1. MgAl3Sc2Cd2 (Immm): DFT-r2SCAN density 4.518 g/cc, mean distance to the closest neighbouring atom 2.940 Å, cell parameter a 4.273 Å, length of lattice vector b 4.343 Å, c-axis length 16.64 Å, average nearest-neighbor distance around Mg (CN = 14) 3.160 Å
2. PdAgSn4 (P4/mmm), (101) surface, t_film = 15.1 Å: DFT-HSE06 density of electronic states g(E) within roughly 0.2 eV on either side of the Fermi level 0.407 states/eV per atom
3. Mg6Sn5Bi (C2/m), tin-site germanium (Ge_Sn) (site 3 of 3), site fraction 1/10: BEEF-vdW density of electronic states g(E) within roughly 0.4 eV on either side of the Fermi level 0.418 states/eV per atom
4. HfCr3 (C2/m): DFT-r2SCAN cell parameter a 8.645 Å, length of lattice vector b 4.991 Å, c-axis length 8.337 Å
5. Ba4Ag2O (P21/m), neutral Ba vacancy (14-fold site), 28-atom cell, from the pure elements: BLYP (remark: doubtful: it includes the strain energy of another functional's geometry) E_f 1.84 eV
6. NiV2S4 (P-1): DFT-PBEsol density of electronic states g(E) within roughly 0.4 eV on either side of the Fermi level 0.683 states/eV per atom
7. Y4ScS4 (I4/m), (101) surface, t_film = 9.1 Å: TASK density of electronic states g(E) within roughly 0.2 eV on either side of the Fermi level 0.520 states/eV per atom
8. Ru5Ni2 (R-3m): PET-OMat-S (machine-learned potential) (remark: without LO-TO splitting) highest-frequency Γ mode without LO–TO splitting 238 1/cm
9. Nb2WCN2 (P-6m2), (11-20) surface, 5.9 Å film: DFT-HSE06 E_vac − EF 4.29 eV
10. Sr3Pd6Sn3As2P (Fmm2): PBEsol+DMFT largest lasting magnetic moment of any d shell in the paramagnetic regime 0.020 Bohr magnetons, largest instantaneous d-shell magnetic moment 0.673 Bohr magnetons, quasiparticle mass enhancement 1.012
11. ordered In0.625Ga0.375P0.5As0.5 (Cm), gallium-site ruthenium (Ru_Ga) (site 2 of 3), site fraction 1/6: DFT-r2SCAN cell parameter a 26.95 Å, length of lattice vector b 4.133 Å, c-axis length 7.159 Å, avg. dopant–NN distance (4 neighbors) 2.370 Å, ΔV_atom/V_atom -0.466 %
12. Hf2RhAl3 (R-3m), neutral Rh-on-Hf antisite, 24-atom cell: DFT (LDA) density of electronic states g(E) within roughly 0.4 eV on either side of the Fermi level 0.669 states/eV per atom
13. CsRb2Au3Sb2 (C2/m): N12 cell volume per atom 34.2 Å³/atom
14. Cd5ZnS4Se2 (Pmm2): DFT-r2SCAN hole conductivity effective mass (directional harmonic mean) 0.331 mₑ
15. Fe5Pd (P2/m): DFT (LDA) net spin moment 2.22 μB per atom
16. ordered PbS0.5Se0.5 (P4/nmm), neutral selenium antisite on the sulfur site (Se_S), 32-atom supercell: DFT-r2SCAN avg. 1NN radial relaxation around the defect (+ outward, − inward) 0.047 Å, maximum change in position of a host atom 0.068 Å
17. TaNb2 (Cmmm), (010) surface, t_film = 13.9 Å: DFT-PBEsol density of electronic states g(E) within roughly 0.2 eV on either side of the Fermi level 1.403 states/eV per atom
18. LaPtAs (I4_1md), (110) surface, t_film = 8.9 Å: r²SCAN+SOC (remark: doubtful: it includes the strain energy of another functional's geometry) surface formation energy 1.01 J m⁻²
19. ordered Mo0.25W0.75Pt2 (Immm): EAM (force field) Voigt–Reuss–Hill shear modulus 49.75 GPa, Young's modulus (Voigt–Reuss–Hill average) 138.6 GPa, maximum zone-centre vibrational frequency of the computational cell 205.9 1/cm, energy of mixing ΔE_mix (reference states: MoPt2 and WPt2, both in space group P6/mmm) -1.756 meV per atom, Voigt-Reuss-Hill Poisson ratio ν_VRH 0.393, longitudinal wave velocity of the polycrystalline aggregate 3.893 km s⁻¹
20. Li2TaVS4 (Amm2): DFT-HSE06 calculated energy band gap 0.32 eV
21. ordered AgGaS0.5Se1.5 (C2), (100) surface, t_film = 10.9 Å: DFT-HSE06 ionisation energy 6.75 eV
22. InTeI (C2/m), iodine-site bromine (Br_I), site fraction 1/12: rVV10 calculated largest Eg near the Fermi energy 0.837 eV, calculated E_gap (HOMO-LUMO) 0.837 eV
23. HfZr2SnSe8 (P-3m1), tin-site gallium (Ga_Sn), site fraction 1/4: rVV10 (remark: doubtful: the moment doesn't fit the electron count, so bands are partly filled on this k-mesh) calculated E_gap (HOMO-LUMO) 0.000 eV
24. ordered Na0.5Li0.5O (P6_3/mmc), (11-20) surface, t_film = 6.6 Å: DFT-PBEsol surface formation energy 0.74 J m⁻²